Calculated properties

CCSD(T)//ωB97X-D3(BJ) gives the gas-phase reaction SiCl(CH$_{3}$)$_{3}$ + HI → SiI(CH$_{3}$)$_{3}$ + HCl (remark: the same calculation in ωB97M-V missed its lab check on activation energies; its basis overbinds saddles with such heavy atoms, so the barrier is probably too low) an enthalpy of the singlet transition state relative to the separated reactants at 298 K of 158.3 kJ mol⁻¹.
ωB97M-V//ωB97X-D3(BJ) predicts that the vapor-phase ligand metathesis of SiHCl₃ with AlCl₃ giving SiCl₄ and AlHCl₂ (remark: not checked against measurements) has an enthalpy of the singlet transition state relative to the separated reactants at 298 K of 84.2 kJ mol⁻¹.
ωB97M(2)//PBE0-D3(BJ) gives the gas-phase reaction Cu(Me-amd)2 + H2O → Cu(OH)(Me-amd) + HMe-amd (Me-amd: N,N'-dimethylacetamidinato) (remark: not checked against measurements; the saddle lies below the separated products; the reactants first form a complex; the barrier from the reactants' complex may be much higher) a single-step enthalpy of the transition state relative to separated reactants at 298 K of -2.3 kJ mol⁻¹.
CCSD(T)//PBE0-D3(BJ) predicts that the gas-phase reaction MoO2Br2 + H2 → MoO2HBr + HBr (remark: not checked against measurements) has a single-step enthalpy of the transition state relative to separated reactants at 298 K of 149.6 kJ mol⁻¹.
CCSD(T)//ωB97X-D3(BJ) gives the gas-phase abstraction In(CH3)3 + H → In(CH2)(CH3)2 + H2 (remark: the same calculation in ωB97M-V missed its lab check on activation energies; its basis overbinds saddles with such heavy atoms, so the barrier is probably too low) a H(TS) − H(separated reactants) at 298 K on the doublet (S = 1/2) surface of 31.8 kJ mol⁻¹.
ωB97M-V//PBE0-D3(BJ) predicts that the gas-phase reaction SiCl3(NHiPr) → SiCl3(NH2) + propene (remark: not checked against measurements) has a ΔH‡_298K for a single step of 295.0 kJ mol⁻¹, a one-step activation free energy at 298 K and 1 bar of 294 kJ mol⁻¹, a one-step activation free energy at 500 K and 1 bar of 294 kJ mol⁻¹ and a one-step activation free energy at 700 K and 1 bar of 293 kJ mol⁻¹.
ωB97M(2)//PBE0-D3(BJ) predicts that the gas-phase reaction Zr(MeCp)2Me(OMe) + H2O → Zr(MeCp)2(OH)(OMe) + CH4 (remark: not checked against measurements; the barrier from the reactants' complex may be much higher) has a single-step enthalpy of the transition state relative to separated reactants at 298 K of 44.5 kJ mol⁻¹.
ωB97M(2)//PBE0-D3(BJ) predicts that the gas-phase reaction BiH2(hmds) → BiH + SiMe3(NHSiMe3) (hmds: bis(trimethylsilyl)amido) (remark: not checked against measurements; the products need a change of spin) has a ΔH‡_298K for a single step of 139.2 kJ mol⁻¹.